Computed values

SrPdAg4 (F-43m), neutral Ag vacancy, 24-atom cell by HSE06 → electronic density of states near the Fermi level (within about 0.4 eV) 0.260 states/eV per atom
Ge3Hf5 (P63/mcm), Co-for-Ge substitution, 1 in every 12 substituted by HSE06 → electronic density of states near the Fermi level (within about 0.4 eV) 0.421 states/eV per atom
CrNi4Zr (F-43m), Nb-for-Zr substitution, 1 in every 4 substituted by HISS (remark: not the ground state) → electronic density of states near the Fermi level (within about 0.4 eV) 0.390 states/eV per atom, spin polarisation of the electronic states near the Fermi level -9.21 %, net magnetic moment of the simulation cell (spin only) 25.01 μ_B, largest on-site spin moment 3.926 μ_B
Cu2Lu3MgRh3 (Amm2) by r²SCAN → electronic density of states near the Fermi level (within about 0.4 eV) 0.416 states/eV per atom
LaRh4Sn6 (I-42m) by rVV10 → electronic density of states near the Fermi level (within about 0.4 eV) 0.455 states/eV per atom
Cu6Zn (R-3), Hg substituting for Zn, 1 in 4 by LDA → electronic density of states near the Fermi level (within about 0.4 eV) 0.291 states/eV per atom
Y2Au2Si3 (P21/m), neutral Au-on-Si antisite (3-fold site), 28-atom cell by PBEsol → electronic density of states near the Fermi level (within about 0.4 eV) 0.287 states/eV per atom
RhRu3 (P63/mmc) by PBEsol → electronic density of states near the Fermi level (within about 0.4 eV) 0.899 states/eV per atom
Au4InSi (P-1), neutral Au vacancy (site 4 of 4), 36-atom cell by AM05 → electronic density of states near the Fermi level (within about 0.4 eV) 0.314 states/eV per atom
Hf3Ti4C2N5 (R3m), Zr substituting for Hf (site 2 of 3), 11.1% Zr by LDA → electronic density of states near the Fermi level (within about 0.4 eV) 0.337 states/eV per atom
CuPt9Sn2 (P4/mmm), neutral vacancy on the Sn sublattice, 24 atoms per supercell by r²SCAN → electronic density of states near the Fermi level (within about 0.4 eV) 0.809 states/eV per atom
V6RhPt (Pm-3), Co substituting for Rh, 1 in 4 by PBEsol → electronic density of states near the Fermi level (within about 0.4 eV) 1.138 states/eV per atom